(001)-oriented MgAgCl$_{3}$ surface (#11), 17.7 Å thin film by DFT-HSE06 -> theoretical min. direct gap 3.977 eV
ZnNbF6 (R-3), (11-20) surface, 10.5 Å film by MVS (remark: doubtful: the gap is so narrow that the bands may be crossed or inverted) -> theoretical min. direct gap 0.088 eV